Simulation summary

## SiH2I2/fluorinated w-ZnO(10-10) (11.9 F nm⁻²), 0.75 intact molecules per nm²
r2SCAN+rVV10 results
remark: the surface is metastable, as it has a lower form; at best metastable, as a reacted form is lower in r2SCAN+rVV10
net Bader charge on the adsorbate: 0.12 e
vacuum level shift on adsorption: -0.49 eV